Simulation summary

We ran GGA-PBEsol on Mn3WO6 (R3) (remark: doubtful) and found that its formation energy is -1.73 eV/atom.
We ran PET-OMAD-S (machine-learned potential) on La2PtAlPb2 (Imm2) and found that its formation energy is -0.55 eV/atom.